First-principles data

We ran AMSET without the carriers' screening of phonons (r²SCAN's bands fitted to HSE06's, with spin-orbit coupling) on Sr₂Bi₂Te₅ (space group P3̄m1) and found that its μe (AMSET, 600 K) is 70 cm² V⁻¹ s⁻¹, its n-type PF_max at 600 K calculated with AMSET is 1.9 μW/(cm K²), its thermoelectric power from AMSET for 10¹⁹ electrons/cm³ at 600 K is -143 μV/K, its ZT at optimal n-type doping (T = 600 K, assumed κL) is 0.10, its electron mobility μe at 600 K along the second-highest-mobility axis (AMSET) is 102 cm² V⁻¹ s⁻¹ and its Fröhlich scattering rate for electrons in the pristine material at 600 K is 125.7 per ps.
When MgZn₄Se₅ (space group I4̄) (temperature: 600, bands: hse06, carriers: electrons, doping: 19) is calculated with AMSET without the carriers' screening of phonons (r²SCAN's bands fitted to HSE06's, with spin-orbit coupling), the μe (AMSET, 600 K) is 120 cm² V⁻¹ s⁻¹, the electron mobility μe at 600 K along the second-highest-mobility axis (AMSET) is 120 cm² V⁻¹ s⁻¹, the fraction of electron scattering due to polar phonons in the pure crystal at 600 K is 97 %, the Fröhlich scattering rate for electrons in the pristine material at 600 K is 85.0 per ps, the μn from AMSET at 600 K and 10¹⁹ electrons/cm³ is 90 cm² V⁻¹ s⁻¹ and the σ (AMSET, ne = 10¹⁹ cm⁻³, T = 600 K) is 144 S/cm.
We ran AMSET without the carriers' screening of phonons (r²SCAN's bands fitted to HSE06's, with spin-orbit coupling) on AgCd₂GaS₄ (space group Pmn2₁) and found that its μe (AMSET, 600 K) is 79 cm² V⁻¹ s⁻¹, its n-type PF_max at 600 K calculated with AMSET is 3.5 μW/(cm K²), its thermoelectric power from AMSET for 10¹⁹ electrons/cm³ at 600 K is -183 μV/K, its ZT at optimal n-type doping (T = 600 K, assumed κL) is 0.18, its electron mobility μe at 600 K along the second-highest-mobility axis (AMSET) is 77 cm² V⁻¹ s⁻¹ and its Fröhlich scattering rate for electrons in the pristine material at 600 K is 104.7 per ps.
We ran AMSET without the carriers' screening of phonons (r²SCAN's bands fitted to HSE06's, with spin-orbit coupling) on AgZn3InS5 (space group P1) and found that its μe (AMSET, 600 K) is 78 cm² V⁻¹ s⁻¹, its n-type PF_max at 600 K calculated with AMSET is 3.7 μW/(cm K²), its thermoelectric power from AMSET for 10¹⁹ electrons/cm³ at 600 K is -192 μV/K, its ZT at optimal n-type doping (T = 600 K, assumed κL) is 0.19, its electron mobility μe at 600 K along the second-highest-mobility axis (AMSET) is 78 cm² V⁻¹ s⁻¹ and its Fröhlich scattering rate for electrons in the pristine material at 600 K is 96.0 per ps.
When Cu₂ZnSiSe₂S₂ (space group Pc) (temperature: 600, bands: hse06, carriers: electrons, doping: 19) is calculated with AMSET without the carriers' screening of phonons (r²SCAN's bands fitted to HSE06's, with spin-orbit coupling), the μe (AMSET, 600 K) is 173 cm² V⁻¹ s⁻¹, the electron mobility μe at 600 K along the second-highest-mobility axis (AMSET) is 166 cm² V⁻¹ s⁻¹, the fraction of electron scattering due to polar phonons in the pure crystal at 600 K is 94 %, the Fröhlich scattering rate for electrons in the pristine material at 600 K is 42.1 per ps, the μn from AMSET at 600 K and 10¹⁹ electrons/cm³ is 111 cm² V⁻¹ s⁻¹ and the σ (AMSET, ne = 10¹⁹ cm⁻³, T = 600 K) is 179 S/cm.
We ran AMSET without the carriers' screening of phonons (r²SCAN's bands fitted to HSE06's, with spin-orbit coupling) on BiGeTe3 (space group R-3) (temperature: 600, bands: hse06, carriers: electrons, doping: 19) and found that its μe (AMSET, 600 K) is 280 cm² V⁻¹ s⁻¹, its electron mobility μe at 600 K along the second-highest-mobility axis (AMSET) is 384 cm² V⁻¹ s⁻¹, its fraction of electron scattering due to polar phonons in the pure crystal at 600 K is 94 %, its Fröhlich scattering rate for electrons in the pristine material at 600 K is 48.3 per ps, its μn from AMSET at 600 K and 10¹⁹ electrons/cm³ is 162 cm² V⁻¹ s⁻¹ and its σ (AMSET, ne = 10¹⁹ cm⁻³, T = 600 K) is 260 S/cm.
When CuBSeS (space group Cc) is calculated with AMSET without the carriers' screening of phonons (r²SCAN's bands fitted to HSE06's, with spin-orbit coupling), the μe (AMSET, 600 K) is 155 cm² V⁻¹ s⁻¹, the n-type PF_max at 600 K calculated with AMSET is 20.5 μW/(cm K²), the thermoelectric power from AMSET for 10¹⁹ electrons/cm³ at 600 K is -289 μV/K, the ZT at optimal n-type doping (T = 600 K, assumed κL) is 0.61, the electron mobility μe at 600 K along the second-highest-mobility axis (AMSET) is 175 cm² V⁻¹ s⁻¹ and the Fröhlich scattering rate for electrons in the pristine material at 600 K is 24.4 per ps.
When CdZn₄Te₅ (space group P3m1) is calculated with AMSET without the carriers' screening of phonons (r²SCAN's bands fitted to HSE06's, with spin-orbit coupling), the μe (AMSET, 600 K) is 219 cm² V⁻¹ s⁻¹, the n-type PF_max at 600 K calculated with AMSET is 3.6 μW/(cm K²), the thermoelectric power from AMSET for 10¹⁹ electrons/cm³ at 600 K is -131 μV/K, the ZT at optimal n-type doping (T = 600 K, assumed κL) is 0.20, the electron mobility μe at 600 K along the second-highest-mobility axis (AMSET) is 226 cm² V⁻¹ s⁻¹ and the Fröhlich scattering rate for electrons in the pristine material at 600 K is 54.2 per ps.